Q: What does HSE06 hybrid DFT give for the (0 1 0) surface plane of VCoNi₂Si₅ [Imm2] (film thickness 5.7 Å)?
A: The average DOS within approximately ±0.2 eV of the Fermi level is 0.324 states/eV per atom.

Task: estimate the r2SCAN meta-GGA result for a neutral Ca vacancy in Ca₂Pt₃CuAl₄ [P-4m2] (30-atom host supercell).
Answer: average DOS within approximately ±0.4 eV of the Fermi level 0.437 states/eV per atom

Task: estimate the GGA-PBEsol result for a neutral native Cs interstitial in CsRbHCl [R3m] (28-atom host supercell).
Answer: net μ_spin per cell 1 μB and maximum site-projected spin moment 0.031 μB

Q: What does v2-sregTM give for a (100) film of TiPt5 (about 10 Å thick, with Ir for the outermost Pt)?
A: The average DOS within approximately ±0.2 eV of the Fermi level is 1.148 states/eV per atom.

Q: What does r2SCAN meta-GGA give for NbNi₃Se₄ [P-43m]?
A: The maximum site-projected spin moment is 0.810 μB.

Q: What does r2SCANh give for TaVO₅ [Pmc2₁]?
A: The calculated widest DOS gap near the Fermi level EF is 2.692 eV and the calculated energy of the lowest unoccupied state relative to the highest occupied state is 2.692 eV.

Q: What does HSE06 hybrid DFT give for c-Zr3N4 [I-43d]?
A: The calculated widest DOS gap near the Fermi level EF is 1.584 eV and the calculated energy of the lowest unoccupied state relative to the highest occupied state is 1.584 eV.
Measurements on it find a band gap of 1.6 eV (cubic Th3P4 type, direct; spectroscopy combined with theory, soft X-ray spectroscopy).

Q: What does r2SCAN meta-GGA give for Mn-site Re in MnZnGa₂ [P4/mmm] (1 out of 8) (remark: doubtful: it includes the strain energy of another functional's geometry)?
A: The ΔE_sub is 1.2 eV.

Q: What does HSE06 hybrid DFT give for ordered Ga₂Se₁.₅S₀.₅Te [Cm]?
A: The calculated VBM–CBM gap is 2.6 eV.

Task: estimate the DFT-LDA result for a 2D sheet of Hf₂PtSe₄Te₂ [Cm] (2L) (remark: doubtful: the gap is so narrow that the bands may be crossed or inverted).
Answer: calculated VBM–CBM gap 0.1 eV

Task: estimate the HSE06 hybrid DFT result for Ta substituting for Ti in HfZrTiNi4As4 [Pm] (1 in 4).
Answer: average DOS within approximately ±0.4 eV of the Fermi level 0.247 states/eV per atom

Task: estimate the HSE06+D3 result for a 2D sheet of ZrSnS₄ [Cm] (4L).
Answer: calculated minimum direct band gap 1.768 eV

Q: What does HSE06+D3(BJ) give for Sb substituting for Nb (site 1 of 2) in Nb3S4 [P-3m1] (1 in 12)?
A: The average DOS within approximately ±0.4 eV of the Fermi level is 0.232 states/eV per atom.

Task: estimate the GGA-PBEsol result for a neutral Sr vacancy (next to 3 Pd) in Sr₈Pd₅Au [I-4] (28-atom host supercell).
Answer: average DOS within approximately ±0.4 eV of the Fermi level 0.435 states/eV per atom

Q: What does HSE06 hybrid DFT give for Sn-site Lu in Ti₃Sn [Pm-3m] (1 out of 8)?
A: The average DOS within approximately ±0.4 eV of the Fermi level is 0.883 states/eV per atom.

Task: estimate the HSE06 hybrid DFT result for Lu-site Hf in Lu₃Au₃Sb₄ [I-43d] (1 out of 12) (remark: doubtful: it includes the strain energy of another functional's geometry).
Answer: ΔE_sub 2.3 eV